[DFT (r2SCAN)] Ir2ZnSn2 (space group P-3m1) (remark: metallic, and in good metals electrons carry most of the heat): κ_el at room temperature from the Wiedemann–Franz relation = 46 W/(m·K), K/μ = 2.74, longitudinal wave speed c_L = 4.33 km/s, sound velocity v_T (shear mode) = 2.15 km/s, v_m = 2.41 km/s, T_Debye = 273 K, lower limit of lattice thermal conductivity = 0.70 W/(m·K)
[DFT (r2SCAN)] Rh2AuBe3 (space group P4/mmm): average Rh Bader charge = -1.89 e, average Au Bader charge = -0.96 e, average Be Bader charge = 1.58 e